Nb2VO3 in P4/mmm; r²SCAN; B0: 243 GPa
HgCdS2 in P3m1, (11-20) face; the study of adsorption in HSE06+D4 (starting from r2SCAN+rVV10's structures); CO adsorption energy (HSE06+D4): -0.34 eV
Pt5Si3 in Pbam, (100) face; r²SCAN; work function: 4.94 eV
Pd5Ge4 in R-3; r²SCAN; cell volume per atom: 15.8 Å3/atom
CaPd9Hg2 in I4/mmm; r²SCAN; cell volume per atom: 16.4 Å3/atom
RbSbO2 in C2/c; r2SCAN+rVV10; ρ: 4.92 g cm⁻³; E_coh: 4.01 eV/atom
SrSc2Te4 in Pnma; r2SCAN+rVV10; ρ: 5.32 g cm⁻³; E_hull (compound itself excluded from the hull): -7 meV atom⁻¹; E_coh: 4.53 eV/atom
Mg4Zn7O11 in R-3m; r²SCAN; ΔHf: -2.07 eV/atom